r²SCAN predicts that SnMg2SiN4 in I-42m has an average Bader volume per Mg atom of 5.1 Å^3, an average Bader volume per Sn atom of 14.2 Å^3, an average Bader volume per Si atom of 3.4 Å^3 and an average Bader volume per N atom of 17.1 Å^3.
r²SCAN gives Nb2Ti2C3 in C2/m an average Bader volume per Ti atom of 9.0 Å^3, an average Bader volume per Nb atom of 14.8 Å^3 and an average Bader volume per C atom of 12.3 Å^3.